First-principles data

Q: What does DFT (PBEsol) give for ordered Mg<sub>0.4</sub>Zn<sub>0.6</sub>Se [I-4m2]?
A: The formation energy is -0.87 eV per atom.

Task: estimate the DFT (PBEsol) result for Ba<sub>2</sub>Ni<sub>2</sub>SnSbGe<sub>4</sub> [Amm2].
Answer: formation energy -0.51 eV per atom

Task: estimate the optPBE-vdW result for TaTiPd<sub>4</sub>Zn<sub>2</sub> [Cmmm].
Answer: formation energy -0.45 eV per atom

Task: estimate the PBEsol+D3(BJ) result for CsAsTe2 [R3m].
Answer: formation energy -0.48 eV per atom

Task: estimate the DFT (PBEsol) result for Ta<sub>4</sub>Nb<sub>4</sub>NiPd<sub>3</sub> [I4mm].
Answer: formation energy -0.23 eV per atom

Q: What does HSE06 hybrid DFT give for ordered Ga<sub>0.5</sub>Al<sub>0.5</sub>As<sub>0.5</sub>Sb<sub>0.5</sub> [P3m1] (remark: doubtful: it includes the strain energy of another functional's geometry)?
A: The formation energy is -0.38 eV per atom.

Q: What does DFT (PBEsol) give for AgIn<sub>3</sub>P<sub>2</sub>Se<sub>2</sub> [P-4m2]?
A: The formation energy is -0.28 eV per atom.

Q: What does MS-PBEl give for SrCdO2 [P4/mmm]?
A: The formation energy is -1.67 eV per atom.

Task: estimate the HSE06 hybrid DFT result for TaVMo<sub>2</sub> [Cmmm].
Answer: formation energy -0.10 eV per atom

Q: What does AM05 give for BaSiSe<sub>3</sub> [C2/m] (remark: doubtful: it includes the strain energy of another functional's geometry)?
A: The formation energy is -1.13 eV per atom.

Task: estimate the HSE06 hybrid DFT result for NaSe [P-62m] (remark: doubtful: it includes the strain energy of another functional's geometry).
Answer: formation energy -0.88 eV per atom
Experimentally, it has a formation enthalpy of -194.2 kJ/mol.

Q: What does RPA@r2SCAN give for MgYNO [P4/mmm]?
A: The formation energy is -2.33 eV per atom.

Q: What does BLYP give for TlBiTe<sub>2</sub> [R3m]?
A: The formation energy is -0.32 eV per atom.

Q: What does DFT (PBEsol) give for SrLaPd2 [P4/mmm]?
A: The formation energy is -0.65 eV per atom.

Task: estimate the DFT (PBEsol) result for NiZnTe [P4/nmm].
Answer: formation energy -0.13 eV per atom

Task: estimate the MACE-MPA-0 (machine-learned potential) result for LiFe2Si [Fm-3m].
Answer: formation energy -0.17 eV per atom

Q: What does HSE06 hybrid DFT give for CsBeP [P-6m2] (remark: doubtful: it includes the strain energy of another functional's geometry)?
A: The formation energy is -0.38 eV per atom.

Task: estimate the r2SCAN meta-GGA result for BaMgAu [P4/nmm].
Answer: formation energy -0.59 eV per atom

Task: estimate the DFT (PBEsol) result for In<sub>3</sub>BP<sub>4</sub> [R3m].
Answer: formation energy 0.05 eV per atom

Task: estimate the r2SCAN meta-GGA result for Al<sub>4</sub>P<sub>2</sub>BiSb [P-4m2].
Answer: formation energy -0.35 eV per atom

Q: What does DFT-LDA give for Ga<sub>5</sub>Al<sub>2</sub>NAs<sub>6</sub> [R3m] (remark: doubtful: it includes the strain energy of another functional's geometry)?
A: The formation energy is -0.26 eV per atom.

Task: estimate the vdW-DF-cx result for Ba<sub>2</sub>Sr<sub>3</sub>CaO<sub>6</sub> [C2/m] (remark: doubtful: it includes the strain energy of another functional's geometry).
Answer: formation energy -2.87 eV per atom

Task: estimate the DFT (PBEsol) result for BaSb<sub>2</sub>O<sub>6</sub> [C2/m].
Answer: formation energy -1.81 eV per atom

Q: What does DFT (PBEsol) give for RuCu4 [R-3m]?
A: The formation energy is 0.14 eV per atom.

Q: What does DFT-LDA give for ordered In<sub>0.8</sub>Ga<sub>0.2</sub>P<sub>0.8</sub>Sb<sub>0.2</sub> [R3m]?
A: The formation energy is -0.16 eV per atom.

Q: What does HSE06 hybrid DFT give for Cu6TaVTe8 [P-4m2]?
A: The formation energy is -0.38 eV per atom.

Task: estimate the r2SCAN-L result for TaWNb<sub>2</sub>C<sub>4</sub> [Pmm2].
Answer: formation energy -0.24 eV per atom

Q: What does DFT (PBEsol) give for Cu2Ge4Sb5As [Cm]?
A: The formation energy is 0.10 eV per atom.

Task: estimate the DFT-LDA result for V2MoS5Te [P3m1] (remark: doubtful: it includes the strain energy of another functional's geometry).
Answer: formation energy -0.89 eV per atom

Q: What does DFT (PBEsol) give for ordered Cd<sub>0.5</sub>Hg<sub>0.25</sub>Zn<sub>0.25</sub>Se<sub>0.25</sub>S<sub>0.75</sub> [Pmm2]?
A: The formation energy is -0.54 eV per atom.

Q: What does DFT-LDA give for CdSnAsSb [R3m]?
A: The formation energy is 0.02 eV per atom.

Q: What does MS-PBEl give for ordered W<sub>0.5</sub>Mo<sub>0.5</sub>Si<sub>1.75</sub>Ge<sub>0.25</sub> [I4mm]?
A: The formation energy is -0.32 eV per atom.